Calculated properties

Au$_3$La$_2$Rh$_2$ (space group No. 12) was studied in r²SCAN, where its L* (CIELAB colour) equals 76, its colour parameter a* equals -1, its CIELAB yellow-blue coordinate b* equals -1 and its C*$_{ab}$ equals 1.
AgGa$_2$Pd$_8$ (space group No. 12) was studied in r²SCAN, where its L* (CIELAB colour) equals 82, its colour parameter a* equals 1, its CIELAB yellow-blue coordinate b* equals 5 and its C*$_{ab}$ equals 5.
Within r²SCAN, Mg$_7$Y (space group No. 139) is found to have a L* (CIELAB colour) of 89, a colour parameter a* of 1, a CIELAB yellow-blue coordinate b* of 0.00 and a C*$_{ab}$ of 1.
Within r²SCAN, IrPtTi$_2$ (space group No. 65) is found to have a L* (CIELAB colour) of 78, a colour parameter a* of 2, a CIELAB yellow-blue coordinate b* of 0.00 and a C*$_{ab}$ of 2.